First-principles data

* cubic Sc2O3 (Ia-3), F on O's site next to F on O's site, charge 0: DFT-r2SCAN (remark: such values missed their lab check, which had only other elements) Sc 2p binding energy shift relative to defect-free bulk in the initial-state approximation (single atom 4.0 Å from the defect centre) -0.41 eV, Sc 2p binding energy shift relative to defect-free bulk in the initial-state approximation (single atom 4.8 Å from the defect centre) -0.29 eV